Computed values

- the coincidence interface of C54 TiSi2(001) with bcc Ta(110), matched at 6:15 surface cells, rotated by 10.7°, Ta strained by 1.6% and 0.2%, with a the shortest axis and c the longest: r2SCAN+rVV10 (remark: the same calculation in r2SCAN missed its lab check; an idealized interface) Wad 4.49 J/m2, interfacial work of separation, each face keeping its own interfacial atoms 4.50 J/m2
- a-InGaZnO4 cooled at a rate of 270 × 10¹² K/s, O atom (bonded to 2 Ga and 1 Zn; 3.49 Å from the defect) at an O vacancy (charge 0; the missing O was bonded to 3 In and 1 Ga; nearest metals In at 1.5 Å, In at 2.1 Å, In at 2.4 Å, Ga at 2.8 Å and In at 3.7 Å): LAK on r2SCAN geometries (remark: such values missed their lab check; a learned potential made the glass) oxygen-17 quadrupolar coupling C_Q 3.49 MHz
- wurtzite GaN alloyed with Mg at 4.17% of the metal sites and O at 4.17% of the non-metal sites, no applied stress, one SQS realization with cell contents Ga46Mg2N46O2, uniformly poled (one domain): DFT (LDA) (remark: not checked against measurements) e33 0.86 C m⁻², e31 -0.48 C m⁻², e15 -0.33 C m⁻², piezoelectric stress constant e31,f of a clamped thin film -0.70 C m⁻²
- palladium in Fm-3m, O diffusing interstitially, p(H2O) = p(H2) = 1 bar, assuming a dilute solution and no compound formation: r2SCAN+rVV10 + harmonic transition-state theory on rescaled r2SCAN geometries and vibrations (remark: the same calculation in r2SCAN missed its lab check on diffusivities; run without spin, though r2SCAN would give the crystal moments) log₁₀[Φ/(atoms m⁻¹ s⁻¹)] at 100 °C -27.7, log₁₀[Φ/(atoms m⁻¹ s⁻¹)] at 400 °C -6.2, log₁₀[Φ/(atoms m⁻¹ s⁻¹)] at 800 °C 4.0
- gas-phase silylation Cu(P(CH3)3)(acac) + SiH4 → Cu(P(CH3)3)(SiH3) + Hacac, Hacac: acetylacetone (enol), acac: acetylacetonate: r2SCAN-D4//ωB97X-D3(BJ) (remark: not checked against measurements; the saddle lies below the separated products) enthalpy barrier at 298 K with respect to the free reactants on the singlet potential energy surface 89.7 kJ/mol
- wurtzite GaN in P63mc, N on Ga's site, charge +3, spin 1/2, about Cs symmetry, nucleus: N with 3 N at 1.30 to 1.39 Å, part of the defect, 2.92 Å from the atom with the most spin: hybrid DFT (HSE06) ¹⁴N isotropic hyperfine coupling constant 1.56 MHz, ¹⁴N anisotropic hyperfine constant b (A∥ = a + 2b) 0.58 MHz, ¹⁴N NQCC -0.47 MHz, asymmetry parameter η 0.81, net spin within the atom's Voronoi cell 0.011 electrons, s contribution to the site's PAW-sphere spin magnetisation 0.001 electrons
- hydroxylated monoclinic HfO2(-111), with 2.3 terminal OH and 2.3 bridging OH per nm², C atom (bonded to 3 H and Si; one of 3 alike) of intact adsorbed SiMe3(NMe2), coverage 0.76 per nm²: PBEsol ΔSCF on r2SCAN+rVV10 geometries (remark: its lab check passed, but had no case like this) C 1s core-level binding energy (CLBE, from the surface's pre-adsorption vacuum level, aligned to one measured peak) 289.56 eV
- metathesis reaction Co(CH2CHCH2)(CO)3 + SiH2Cl2 → CoCl(CO)3 + SiH2ClCH2CHCH2 in the gas phase: PBE0-D3(BJ)//ωB97X-D3(BJ) (remark: not checked against measurements) enthalpy change from reactants to products at 298 K 19.7 kJ/mol